Simulation summary

With HSE06-D3(BJ)//r²SCAN+rVV10 with a ωB97M-V cluster correction, we obtain for the etch step (*O)SiF3 + HBr(g) → *OH + SiBrF3(g) (HBr breaking the last Si-O back bond; once the site has reacted with 2 HF) on hydroxylated α-cristobalite SiO2(101) (4.9 OH/nm², single silanols) (A_cell = 1.63 nm²) (remark: not checked against measurements) a reaction energy (from the separated reactants to the separated products) of 0.52 eV, a reaction energy (from the separated reactants to the adsorbed products, before desorption) of 0.10 eV and a desorption energy of the gaseous product of 0.43 eV.